Calculated properties

compound & method & shortest interatomic distance to H at the top of the lowest hopping barrier [Å] & adatom height at the transition state of the easiest hop, relative to the clean surface's outermost atom [Å] & magnitude of the adatom's Hirshfeld spin moment at the transition state of the lowest-barrier hop [μ_B] \\
\hline
a single Pd adatom on Si(111), with one H on each top Si atom & r2SCAN+rVV10 & 2.18 & -0.50 & 0.00 \\